{"compound": "Si dangling bond with three N back-bonds plus an added F atom near the interface between Si3N4 and the polar faces of Al0.25Ga0.75N", "system": "interface 2, Al0.25Ga0.75N (000-1) (N face)/amorphous Si3N4, d = 5.1 Å into the Si3N4", "method": "r2SCAN", "remark": "one site in one model; the site was built around H, so may be tight; a lower structure may be missing; not checked against measurements", "energy required to remove the F atom to a free neutral atom at fixed defect charge 0 [eV]": 6.69, "fluorine binding energy referenced to the free atom (Fermi energy at the Al0.25Ga0.75N valence-band maximum, positive if favourable) [eV]": 5.47, "F binding energy E_b (free-atom reference, positive if bound, E_F at Al0.25Ga0.75N midgap) [eV]": 6.69, "fluorine binding energy referenced to the isolated atom in the n-type limit (Fermi energy at the CBM of Al0.25Ga0.75N, positive if favorable) [eV]": 6.44}
{"compound": "carbon on the oxygen site with added fluorine near the interface of a-Al2O3 on a-InGaZnO4", "system": "1.2 Å into the a-InGaZnO4 from interface 1", "method": "HSE06", "remark": "one site in one model; its depth differs with its charge; includes a wider rearrangement of the stack; not checked against measurements", "energy required to remove the F atom to a free neutral atom at fixed defect charge -1 [eV]": 5.11}